GGA-PBEsol run on MnPd7 (Fm-3m) finished: mean spin polarisation of a current that phonons alone scatter = 44 %, largest spin polarisation along any direction of a current that phonons alone scatter = 44 %, size of the mean spin polarisation of a current that phonons alone scatter = 44 %, phonon-limited resistivity at 300 K along the best direction = 7.29 μΩ cm